Formula	Symmetry	Method	Result
Cs2PtI4	P4/mmm	r2SCAN+rVV10	ρ$_{calc}$ 4.72 g/cc; formation energy with respect to competing phases 72 meV per atom; cohesive energy per atom 2.99 eV/atom
Np2Tc3Si4	P21/c	r2SCAN	average volume per atom 17 A^3/atom
PrRu2Zn2B	P4/mmm	PBE	formation enthalpy -0.4 eV/atom
AuInCl4	C2/c	r2SCAN	ρ$_{calc}$ 4.31 g/cc; formation energy with respect to competing phases 26 meV per atom; cohesive energy per atom 2.85 eV/atom
RhPtAg$_{2}$Cd$_{4}$	P4/mmm, #123	r2SCAN+rVV10	ρ$_{calc}$ 11.60 g/cc; formation energy with respect to competing phases 10 meV per atom; cohesive energy per atom 3.14 eV/atom; DOS at E$_{F}$ 0.37 per eV per atom
CdNi3O6	R3	PBE	average volume per atom 10 A^3/atom
ZnMn$_{2}$O$_{3}$	I$\bar{4}$m2, #119	r2SCAN	maximum on-site magnetic moment 3.87 μB; spontaneous magnetization 0.00 T; magnetic energy difference ΔE = E$_{other}$ − E$_{FM}$ (lowest-energy other order) -262 meV per magnetic atom
YbUN$_{2}$	I4$_{1}$/amd, #141	r2SCAN	net magnetic moment μ 0.0 μ_B/atom
Mn$_{3}$N$_{4}$	Fd$\bar{3}$m, #227	r2SCAN	average volume per atom 10 A^3/atom
MnNi$_{3}$H$_{2}$	P4/mmm, #123	r2SCAN	ρ$_{calc}$ 7.84 g/cc; cohesive energy per atom 3.75 eV/atom; DOS at E$_{F}$ 0.278 per eV per atom
Cs$_{2}$HfF$_{6}$	Fm$\bar{3}$m, #225	an optimally tuned hybrid (PBE-based)	SR exact-exchange weight from optimal tuning 42.8 %; quadratic spread of the Wannier function used to tune the functional 1.37 Å²
LiScTe$_{2}$	P$\bar{3}$m1, #164	r2SCAN	ρ$_{calc}$ 4.95 g/cc; formation energy with respect to competing phases 31 meV per atom; cohesive energy per atom 3.90 eV/atom